monoclinic Ta3Mo5C4N4 (Cm), P at the C position (P_C) (site 3 of 3), substitution level 1/8 / MS-PBEl / average DOS within approximately ±0.4 eV of the Fermi level: 0.327 states/eV per atom
orthorhombic InAu2Bi (Pmma) / BEEF-vdW / calculated bandgap energy: 0.00 eV
rhombohedral InGaNAs (11-20) surface (R3m), slab thickness = 9.3 Å / HSE06 / VBM depth below vacuum: 4.92 eV
tetragonal Cd2SPo (110) surface (I-42d), slab thickness = 4.4 Å / optB88-vdW / VBM depth below vacuum: 5.46 eV